{"formula": "aqueous cleavage of the Si-N bond of Si(NH2)3-NH2 (a cluster model of silicon nitride) by water (helped by acetic acid)", "case": "3 further explicit waters, etchant at 1 mol/L, associative path", "xc": "ωB97M-V/C-PCM//B3LYP-D4", "remark": "this method missed its lab check; in ωB97M-V/SMD it lies below a neighboring minimum, so is no barrier from that side", "Gibbs energy of the second transition state relative to the separated reactants (H transfer, 25 °C) [kJ/mol]": 3.7}